Formula & Symmetry & Case & observed & Functional & Remark & Result \\
\hline
tetradymite-type Sb$_2$SeTe$_2$ & R-3m & - & - & DFT-LDA & - & elastic stiffness constant C$_{44}$ 30.24 GPa; Poisson's ratio (Hill) 0.243 \\
Re2S2SeTe & Pm & - & - & rVV10 & - & calculated band gap E$_g$ 0.0 eV \\
ordered BaZn$_{3.5}$Cd$_{0.5}$ & P-4m2 & -2% uniaxial strain along [110] & - & DFT (PBEsol) & - & cell volume per atom 22 Å³/atom \\
CO$_2$ & Pbcn & - & - & r2SCAN+D3(BJ) & doubtful & hole effective mass m$_h$* harmonically averaged over directions 3.280 m₀ \\
CrNi$_4$Au$_3$ & I4/mmm & on the lattice of CrPt4Au3 & - & DFT (PBEsol) & - & mean nearest-neighbor separation 2.746 Å; mean bond length between the Ni site and its 12 nearest neighbours 2.796 Å \\
CdBi$_2$O$_6$ & P-31m & - & - & MACE-MPA-0 (machine-learned potential) & - & modulus of rigidity (Hill average) 34.55 GPa; VRH-averaged elastic modulus E 91.83 GPa; elastic stiffness constant C$_{11}$ 183.3 GPa; elastic stiffness constant C$_{12}$ 102.1 GPa; elastic stiffness constant C$_{13}$ 53.66 GPa; elastic stiffness constant C$_{33}$ 93.60 GPa \\
Fe$_3$Si$_2$ & R-3m & -2.25% biaxial strain in the (0001) plane & - & DFT (r2SCAN) & doubtful & strain energy 19.01 meV per atom; average in-plane normal stress (+ tensile, − compressive) -10.62 GPa \\
ZnMn$_2$TiO$_6$ & R3 & - & - & PET-OMat-S (machine-learned potential) & - & softest optical mode frequency at q = 0 (negative if unstable) 91.11 1/cm \\
CTe$_2$ & P4$_2$/mnm & - & - & hybrid DFT (HSE06) & - & calculated band gap E$_g$ 1.1 eV \\
Hf3ZnO & Cmcm & on the lattice of Hf3NiO & - & r2SCAN+rVV10 & - & mean density of states in a window of roughly ±0.2 eV centred on E$_F$ 0.507 states/eV per atom \\
Fe$_3$Ge & Fm-3m & - & - & DFT (PBEsol) & - & elastic Debye temperature θ$_D$ 454.3 K \\
LuBiO$_4$ & P2$_1$/c & - & - & hybrid DFT (HSE06) & - & cell volume per atom 13 Å³/atom \\
FePd$_2$Ni & P2/m & at 4 GPa & - & WC & - & calculated band gap E$_g$ 0.0 eV \\
Sr2Zn2SiGe & P-6m2 & - & - & DFT (PBEsol) & - & cell volume per atom 24 Å³/atom \\
C10H4O2Se4 & P-1 & - & - & r2SCAN+rVV10 & - & calculated band gap E$_g$ 0.7 eV \\
Cd$_4$S$_2$SeTe & P3m1 & - & - & DFT (PBEsol) & - & lattice parameter a 4.271 Å; unit-cell edge length c 13.98 Å; calculated density 5.414 g cm⁻³; mean nearest-neighbor separation 2.580 Å; minimum first-shell distance around Cd 2.524 Å; longest Cd bond length in the first coordination shell 2.808 Å \\
21R-SiC & - & +2.25% shear strain between [1-100] and [11-20] & - & Tersoff (force field) & - & strain energy 2.959 meV per atom; τ$_{shear}$ 4.066 GPa \\
Fe4Co3 & I4/mmm & at 4 GPa & - & MEAM (force field) & - & cell volume per atom 11 Å³/atom \\
LiNbIrAl & P-42m & +1.6% biaxial strain in the (100) plane & - & PET-MAD-S 1.6 (machine-learned potential) & - & strain energy 3.321 meV per atom; average in-plane normal stress (+ tensile, − compressive) 2.322 GPa \\
LaHfBiO$_6$ & P312 & - & - & DFT (r2SCAN) & - & modulus of rigidity (Hill average) 50.67 GPa; VRH-averaged elastic modulus E 134.2 GPa; elastic stiffness constant C$_{11}$ 232.9 GPa; elastic stiffness constant C$_{12}$ 121.9 GPa; elastic stiffness constant C$_{13}$ 90.73 GPa \\
LaCuO$_2$ & P6$_3$/mmc & - & - & DD-RSH-CAM & - & energy at which optical absorption first reaches 10 per micrometre 4.959 eV; reflectance at 589 nm 10.90 %; n at 589 nm 1.986; extinction coefficient at 589 nm 0.000; n at 193 nm 1.826; extinction coefficient at 193 nm 0.673 \\
gamma-Si3N4 & Fd-3m & -1.5% biaxial strain in the (111) plane & unstrained Si3N4 (c (cubic), Fd-3m): band gap 4.8 eV & DD-RSH-CAM & - & calculated minimum direct band gap 5.485 eV; median energy of optical excitations 12.94 eV \\
Hf2ZrSnS8 & P1 & - & - & HSE06+D3(BJ) & - & calculated minimum direct band gap 1.646 eV \\
CuMnS$_2$ & P6$_3$/mmc & - & - & DFT (r2SCAN) & - & net magnetic moment μ 0.9 μB per atom \\
CsBrCl$_2$ & P6$_3$/mmc & +3% biaxial strain in the (0001) plane, other dimensions held & - & hybrid DFT (HSE06) & - & mean nearest-neighbor separation 2.702 Å; minimum first-shell distance around Br 2.392 Å; longest Br bond length in the first coordination shell 2.392 Å \\
ScZn4As2 & P42/mnm & - & - & DFT (r2SCAN) & - & formation energy -0.2 eV/atom \\
Mn$_3$Si & Pm-3n & spins ferromagnetic & Mn3Si (Heusler type, Fm-3m): ordered moment 0.2 μB (for Mn, Mn II site, approximate) & DFT-LDA & - & mean density of states in a window of roughly ±0.2 eV centred on E$_F$ 1.528 states/eV per atom; electron spin polarization in an energy window around E$_F$ 27.28 %; maximum site-projected spin moment 0.442 μ_B \\
InGa4AlP6 & Pmm2 & - & - & GFN1-xTB (tight binding) & - & modulus of rigidity (Hill average) 36.67 GPa; VRH-averaged elastic modulus E 93.95 GPa; Poisson's ratio (Hill) 0.281; Vickers hardness H$_V$ from an empirical formula 5.537 GPa; longitudinal sound velocity v$_l$ (polycrystalline) 5.706 km/s; isotropic aggregate V$_S$ 3.148 km/s \\
H$_4$MnO$_2$F$_2$ & C2/m & on the lattice of H4CuO2F2 & - & HSE12s & - & energy at which optical absorption first reaches 10 per micrometre 9.366 eV; reflectance at 589 nm 3.505 %; n at 589 nm 1.461; extinction coefficient at 589 nm 0.000; n at 193 nm 1.546; extinction coefficient at 193 nm 0.013 \\
CuNiS$_2$ & P6$_3$/mmc & - & - & PBEsol+SOC & - & calculated band gap E$_g$ 0.0 eV \\
Zr$_3$TiSb$_2$As$_2$ & P3m1 & P3m1 order with 20% unlike pairs & - & DFT (PBEsol) & - & cell volume per atom 21 Å³/atom \\
ZrTiPd$_2$Si$_2$ & R3m & +2.4% biaxial strain in the (11-20) plane, other dimensions held & - & AM05 & - & hole effective mass m$_h$* harmonically averaged over directions 0.740 m₀ \\